First-principles data

When an O atom (bonded to 3 In and 1 Zn; 2.78 Å from the defect) at an O vacancy holding one H (charge -1; as H on metal; the missing O was bonded to 3 In; nearest metals In at 1.7 Å, In at 2.0 Å, In at 2.3 Å, In at 2.9 Å and Zn at 3.4 Å) in amorphous In-Zn mixed oxide with a molar In-to-Zn ratio of 5:1 is calculated with LAK on r²SCAN geometries (remark: such values missed their lab check; a learned potential made the glass; the structure isn't a minimum in HSE06; it may ionize in a larger cell; metals trap two of the electrons, and in HSE06 such forms are almost never as stable as charge +1), the ¹⁷O quadrupole coupling C_Q (eQV_zz/h) is 1.61 MHz.
When an O atom (bonded to 2 In and 2 Zn at 2.03 to 2.17 Å) in amorphous In-Zn mixed oxide with a molar In-to-Zn ratio of 1:5 (pristine structure from quench run 4) is calculated with LAK on r²SCAN geometries (remark: such values missed their lab check; a learned potential made the glass), the ¹⁷O quadrupole coupling C_Q (eQV_zz/h) is 2.52 MHz.
We ran LAK on r²SCAN geometries on an O atom (bonded to 2 In and 1 Ga at 1.84 to 2.12 Å) in amorphous multicomponent oxide with In, Ga and Zn cations in a mole ratio of 2:3:1 (pristine structure from quench run 7) (remark: such values missed their lab check; a learned potential made the glass) and found that its ¹⁷O quadrupole coupling C_Q (eQV_zz/h) is 4.40 MHz.
When an O atom (bonded to 3 In; 3.51 Å from the defect) at an O vacancy (charge +2; the missing O was bonded to 2 In and 1 Ga; nearest metals Ga at 2.1 Å, In at 2.3 Å, In at 2.4 Å, In at 3.4 Å and In at 3.6 Å) in amorphous In-Ga mixed oxide with a molar In-to-Ga ratio of 2:1 is calculated with DFT (r2SCAN) (remark: such values missed their lab check; a learned potential made the glass), the ¹⁷O quadrupole coupling C_Q (eQV_zz/h) is 4.58 MHz and the quadrupolar asymmetry parameter ηQ is 0.63.
When an O atom (bonded to 3 Ga; 3.49 Å from the defect) at an O vacancy (charge +2; the missing O was bonded to 2 Ga and 2 Zn; nearest metals Ga at 2.1 Å, Zn at 2.2 Å, Ga at 2.4 Å, Ga at 3.5 Å and Zn at 3.5 Å) in amorphous Ga-Zn mixed oxide with a molar Ga-to-Zn ratio of 2:1 is calculated with DFT (r2SCAN) (remark: such values missed their lab check; a learned potential made the glass; includes a lasting rearrangement of the glass), the ¹⁷O quadrupole coupling C_Q (eQV_zz/h) is 4.74 MHz and the quadrupolar asymmetry parameter ηQ is 0.16.
When an O atom (neighbours Ga at 1.84 Å (which has 3 O), Ga at 1.90 Å (4 O), Zn at 1.96 Å (4 O); 2.84 Å from the defect) at an O vacancy holding one H (charge +1; as H on metal; the missing O was bonded to 1 Ga and 3 Zn; nearest metals Ga at 1.9 Å, Zn at 2.1 Å, Zn at 2.7 Å, Ga at 2.8 Å and Zn at 3.1 Å) in amorphous Ga-Zn mixed oxide with a molar Ga-to-Zn ratio of 1:1 is calculated with HSE06 on r²SCAN geometries (remark: such values missed their lab check; a learned potential made the glass), the ¹⁷O quadrupole coupling C_Q (eQV_zz/h) is 6.01 MHz and the quadrupolar asymmetry parameter ηQ is 0.53.
When an O atom (bonded to 2 In and 1 Ga; 3.23 Å from the defect) at an O vacancy holding two H (charge 0; as two H on metals; the missing O was bonded to 2 Ga and 1 Zn; nearest metals Ga at 1.6 Å, Ga at 2.1 Å, Zn at 2.1 Å, Ga at 3.2 Å and In at 3.5 Å) in amorphous multicomponent oxide with In, Ga and Zn cations in a mole ratio of 10:1:1 is calculated with DFT (r2SCAN) (remark: such values missed their lab check; a learned potential made the glass; includes a lasting rearrangement of the glass), the ¹⁷O quadrupole coupling C_Q (eQV_zz/h) is 4.98 MHz and the quadrupolar asymmetry parameter ηQ is 0.47.
We ran r²SCAN with semicore states on an O atom (bonded to 3 Ga at 1.82 to 1.92 Å) (the lower in coupling of 2 such) in amorphous In-Ga mixed oxide with a molar In-to-Ga ratio of 1:5 (pristine structure from quench run 8) (remark: such values missed their lab check; a learned potential made the glass) and found that its ¹⁷O quadrupole coupling C_Q (eQV_zz/h) is 4.91 MHz.
When an O atom (bonded to 2 In and 1 Zn; 3.66 Å from the defect) at interstitial H (charge -1; as a hydroxyl; nearest metals Zn at 2.6 Å, Ga at 2.7 Å, In at 2.7 Å, In at 2.7 Å and Zn at 3.1 Å) in amorphous In-Ga-Zn oxide (In:Ga:Zn = 2:1:1) is calculated with DFT (r2SCAN) (remark: such values missed their lab check; a learned potential made the glass; it may ionize in a larger cell; metals trap two of the electrons, and in HSE06 such forms are almost never as stable as charge +1), the ¹⁷O quadrupole coupling C_Q (eQV_zz/h) is 5.98 MHz and the quadrupolar asymmetry parameter ηQ is 0.27.
We ran LAK on r²SCAN geometries on an O atom (bonded to 1 In and 3 Zn; 3.08 Å from the defect) at an O vacancy (charge 0; the missing O was bonded to 1 In and 3 Zn; nearest metals Zn at 1.5 Å, Zn at 1.5 Å, In at 2.1 Å, Zn at 2.5 Å and Zn at 3.0 Å) in amorphous In-Zn mixed oxide with a molar In-to-Zn ratio of 1:3 (remark: such values missed their lab check; a learned potential made the glass; it may ionize in a larger cell) and found that its ¹⁷O quadrupole coupling C_Q (eQV_zz/h) is 4.00 MHz.
We ran LAK on r²SCAN geometries on an O atom (bonded to 4 Zn at 1.91 to 2.00 Å) in amorphous Ga-Zn mixed oxide with a molar Ga-to-Zn ratio of 1:2 (pristine structure from quench run 3) (remark: such values missed their lab check; a learned potential made the glass) and found that its ¹⁷O quadrupole coupling C_Q (eQV_zz/h) is 1.46 MHz.
When an O atom (bonded to 2 In and 1 Ga at 1.83 to 2.15 Å) in amorphous In-Ga mixed oxide with a molar In-to-Ga ratio of 1:2 (pristine structure from quench run 5) is calculated with LAK on r²SCAN geometries (remark: such values missed their lab check; a learned potential made the glass), the ¹⁷O quadrupole coupling C_Q (eQV_zz/h) is 4.32 MHz.
When an O atom (bonded to 2 In and 1 Zn at 1.93 to 2.07 Å) in amorphous multicomponent oxide with In, Ga and Zn cations in a mole ratio of 2:1:3 (pristine structure from quench run 5) is calculated with r²SCAN with semicore states (remark: such values missed their lab check; a learned potential made the glass), the ¹⁷O quadrupole coupling C_Q (eQV_zz/h) is 5.30 MHz.
When an O atom (bonded to 2 Ga and 1 Zn; 3.58 Å from the defect) at interstitial H (charge -1; as H on metal; nearest metals Zn at 1.6 Å, Ga at 1.8 Å, Ga at 2.7 Å, Ga at 2.8 Å and Ga at 2.8 Å) in amorphous Ga-Zn mixed oxide with a molar Ga-to-Zn ratio of 5:1 is calculated with HSE06 on r²SCAN geometries (remark: such values missed their lab check; a learned potential made the glass; usually not the lowest form at this charge), the ¹⁷O quadrupole coupling C_Q (eQV_zz/h) is 5.94 MHz.
When an O atom (bonded to 3 In and 1 Zn at 2.06 to 2.18 Å) in amorphous In-Zn oxide (In:Zn = 2:1) (defect-free, quenched sample 5) is calculated with LAK on r²SCAN geometries (remark: such values missed their lab check; a learned potential made the glass), the ¹⁷O quadrupole coupling C_Q (eQV_zz/h) is -2.67 MHz.
We ran HSE06 on r²SCAN geometries on an O atom (bonded to 1 In and 2 Zn; 1.42 Å from the defect) at interstitial H (charge +1; as a hydroxyl; nearest metals Zn at 2.4 Å, Zn at 2.4 Å, Zn at 2.5 Å, Zn at 2.6 Å and In at 2.6 Å) in amorphous In-Zn mixed oxide with a molar In-to-Zn ratio of 1:2 (remark: such values missed their lab check; a learned potential made the glass) and found that its ¹⁷O quadrupole coupling C_Q (eQV_zz/h) is 2.59 MHz.
When an O atom (bonded to 4 In; to 2 In and 1 Ga without the defect; 1.91 Å from the defect) at an O vacancy with one H 3.5 Å away (charge -1; as H on metal; the missing O was bonded to 2 In and 1 Ga; the metals nearest to the vacant site are In at 1.7 Å, In at 1.8 Å, In at 2.1 Å, In at 3.0 Å and In at 3.6 Å) in amorphous In-Ga-Zn oxide (In:Ga:Zn = 4:1:1) is calculated with LAK on r²SCAN geometries (remark: such values missed their lab check; a learned potential made the glass; it may ionize in a larger cell; metals trap two of the electrons, and in HSE06 such forms are almost never as stable as charge +1; the sign means little, as η is near 1), the ¹⁷O quadrupole coupling C_Q (eQV_zz/h) is -2.87 MHz.
When an O atom (of a hydroxyl; neighbours Zn at 2.04 Å (which has 4 O), Ga at 2.13 Å (6 O), In at 2.47 Å (5 O); H at 0.971 Å; 0.97 Å from the defect) at interstitial H (charge -1; as a hydroxyl; nearest metals Zn at 2.4 Å, Ga at 2.4 Å, In at 2.7 Å, Zn at 2.8 Å and Zn at 2.8 Å) in amorphous multicomponent oxide with In, Ga and Zn cations in a mole ratio of 1:3:2 is calculated with HSE06 on r²SCAN geometries (remark: such values missed their lab check; a learned potential made the glass; metals trap two of the electrons, and in HSE06 such forms are almost never as stable as charge +1), the ¹⁷O quadrupole coupling C_Q (eQV_zz/h) is -6.62 MHz and the quadrupolar asymmetry parameter ηQ is 0.50.
We ran LAK on r²SCAN geometries on an O atom (bonded to 2 Ga at 1.77 to 1.79 Å) in amorphous In-Ga mixed oxide with a molar In-to-Ga ratio of 1:1 (pristine structure from quench run 8) (remark: such values missed their lab check; a learned potential made the glass) and found that its ¹⁷O quadrupole coupling C_Q (eQV_zz/h) is -5.15 MHz.
When an O atom (bonded to 4 Zn; 2.75 Å from the defect) at an O vacancy holding one H (charge -1; as H on metal; the missing O was bonded to 4 Zn; nearest metals Zn at 1.9 Å, Zn at 2.0 Å, Zn at 2.1 Å, Zn at 2.2 Å and Zn at 3.4 Å) in amorphous Ga-Zn mixed oxide with a molar Ga-to-Zn ratio of 1:5 is calculated with LAK on r²SCAN geometries (remark: such values missed their lab check; a learned potential made the glass; it may ionize in a larger cell; metals trap two of the electrons, and in HSE06 such forms are almost never as stable as charge +1), the ¹⁷O quadrupole coupling C_Q (eQV_zz/h) is 1.60 MHz.
When an O atom (bonded to 3 Ga at 1.81 to 2.21 Å) in Ga2O3 with an amorphous structure (pristine structure from quench run 7) is calculated with LAK on r²SCAN geometries (remark: such values missed their lab check; a learned potential made the glass), the ¹⁷O quadrupole coupling C_Q (eQV_zz/h) is 3.98 MHz.
When an O atom (bonded to 2 In and 2 Zn; 3.39 Å from the defect) at an O vacancy with one H 3.6 Å away (charge -1; as H on metal; the missing O was bonded to 1 In and 3 Zn; the metals nearest to the vacant site are In at 2.0 Å, Zn at 2.1 Å, In at 2.4 Å, In at 2.6 Å and Zn at 3.1 Å) in amorphous In-Zn mixed oxide with a molar In-to-Zn ratio of 1:1 is calculated with HSE06 on r²SCAN geometries (remark: such values missed their lab check; a learned potential made the glass; it may ionize in a larger cell; metals trap two of the electrons, and in HSE06 such forms are almost never as stable as charge +1), the ¹⁷O quadrupole coupling C_Q (eQV_zz/h) is -3.85 MHz.
We ran HSE06 on r²SCAN geometries on an O atom (bonded to 1 In and 2 Zn; 3.06 Å from the defect) at an O vacancy with one H 2.7 Å away (charge -1; as H on metal; the missing O was bonded to 1 In, 1 Ga and 1 Zn; the metals nearest to the vacant site are Ga at 1.6 Å, Zn at 1.7 Å, In at 2.3 Å, Zn at 3.2 Å and Zn at 3.7 Å) in amorphous multicomponent oxide with In, Ga and Zn cations in a mole ratio of 5:1:6 (remark: such values missed their lab check; a learned potential made the glass; it may ionize in a larger cell; metals trap two of the electrons, and in HSE06 such forms are almost never as stable as charge +1) and found that its ¹⁷O quadrupole coupling C_Q (eQV_zz/h) is -2.86 MHz.
When an O atom (bonded to 1 Ga and 2 Zn; 3.41 Å from the defect) at an O vacancy (charge +2; the missing O was bonded to 4 Zn; nearest metals Zn at 2.1 Å, Zn at 2.6 Å, Zn at 2.8 Å, Zn at 2.9 Å and Ga at 3.5 Å) in amorphous multicomponent oxide with In, Ga and Zn cations in a mole ratio of 1:3:6 is calculated with LAK on r²SCAN geometries (remark: such values missed their lab check; a learned potential made the glass), the ¹⁷O quadrupole coupling C_Q (eQV_zz/h) is 4.61 MHz.
When an O atom (bonded to 1 In and 2 Ga; 3.40 Å from the defect) at an O vacancy (charge +2; the missing O was bonded to 2 Ga and 1 Zn; nearest metals Ga at 1.6 Å, Ga at 2.4 Å, Zn at 2.7 Å, Ga at 3.0 Å and Ga at 3.5 Å) in amorphous multicomponent oxide with In, Ga and Zn cations in a mole ratio of 1:4:1 is calculated with DFT (r2SCAN) (remark: such values missed their lab check; a learned potential made the glass; includes a lasting rearrangement of the glass), the ¹⁷O quadrupole coupling C_Q (eQV_zz/h) is 3.04 MHz and the quadrupolar asymmetry parameter ηQ is 0.37.
We ran DFT (r2SCAN) on an O atom (bonded to 4 In; 2.51 Å from the defect) at an O vacancy with one H 2.3 Å away (charge -1; as H on metal; the missing O was bonded to 3 In; the metals nearest to the vacant site are In at 1.3 Å, In at 2.0 Å, In at 2.5 Å, In at 3.7 Å and In at 3.8 Å) in amorphous In-Ga mixed oxide with a molar In-to-Ga ratio of 3:1 (remark: such values missed their lab check; a learned potential made the glass; the structure isn't a minimum in HSE06; it may ionize in a larger cell; metals trap two of the electrons, and in HSE06 such forms are almost never as stable as charge +1; the sign means little, as η is near 1) and found that its ¹⁷O quadrupole coupling C_Q (eQV_zz/h) is -2.75 MHz and its quadrupolar asymmetry parameter ηQ is 0.96.
When an O atom (neighbours In at 2.12 Å (which has 6 O), In at 2.14 Å (3 O), In at 2.15 Å (6 O); 2.67 Å from the defect) at an O vacancy holding two H (charge 0; as two H on metals; the missing O was bonded to 3 In; nearest metals In at 2.2 Å, In at 2.3 Å, In at 2.4 Å, In at 3.2 Å and In at 3.2 Å) in In2O3 with an amorphous structure is calculated with LAK on r²SCAN geometries (remark: such values missed their lab check; a learned potential made the glass), the ¹⁷O quadrupole coupling C_Q (eQV_zz/h) is 3.74 MHz and the quadrupolar asymmetry parameter ηQ is 0.72.
When an O atom (bonded to 1 In and 2 Ga; 3.27 Å from the defect) at an O vacancy with one H 2.8 Å away (charge -1; as H on metal; the missing O was bonded to 3 In and 1 Ga; the metals nearest to the vacant site are Ga at 1.4 Å, In at 2.0 Å, In at 2.5 Å, In at 3.6 Å and Ga at 3.9 Å) in amorphous multicomponent oxide with In, Ga and Zn cations in a mole ratio of 3:1:1 is calculated with LAK on r²SCAN geometries (remark: such values missed their lab check; a learned potential made the glass; metals trap two of the electrons, and in HSE06 such forms are almost never as stable as charge +1), the ¹⁷O quadrupole coupling C_Q (eQV_zz/h) is 5.71 MHz.
When an O atom (bonded to 2 In and 1 Ga; 2.59 Å from the defect) at an O vacancy holding one H (charge +1; as H on metal; the missing O was bonded to 1 In, 2 Ga and 1 Zn; nearest metals Ga at 1.9 Å, In at 2.4 Å, Zn at 2.5 Å, Ga at 2.6 Å and Ga at 3.5 Å) in amorphous multicomponent oxide with In, Ga and Zn cations in a mole ratio of 3:2:1 is calculated with LAK on r²SCAN geometries (remark: such values missed their lab check; a learned potential made the glass; the sign means little, as η is near 1), the ¹⁷O quadrupole coupling C_Q (eQV_zz/h) is 5.06 MHz.
When an O atom (bonded to 3 In and 1 Ga; 3.73 Å from the defect) at interstitial H (charge -1; as a hydroxyl; nearest metals Ga at 2.4 Å, Zn at 2.4 Å, In at 2.5 Å, In at 2.8 Å and Ga at 3.3 Å) in amorphous InGaZnO4 (cooled at 3 K/ps) is calculated with DFT (r2SCAN) (remark: such values missed their lab check; a learned potential made the glass; it may ionize in a larger cell; metals trap two of the electrons, and in HSE06 such forms are almost never as stable as charge +1; includes a lasting rearrangement of the glass), the ¹⁷O quadrupole coupling C_Q (eQV_zz/h) is -2.05 MHz and the quadrupolar asymmetry parameter ηQ is 0.84.
When an O atom (bonded to 3 In and 1 Zn; 2.59 Å from the defect) at an O vacancy holding two H (charge 0; as two H on metals; the missing O was bonded to 1 In and 2 Zn; nearest metals Zn at 2.0 Å, In at 2.0 Å, Zn at 2.3 Å, In at 3.2 Å and Ga at 3.5 Å) in amorphous multicomponent oxide with In, Ga and Zn cations in a mole ratio of 3:1:2 is calculated with DFT (r2SCAN) (remark: such values missed their lab check; a learned potential made the glass), the ¹⁷O quadrupole coupling C_Q (eQV_zz/h) is 2.01 MHz and the quadrupolar asymmetry parameter ηQ is 0.89.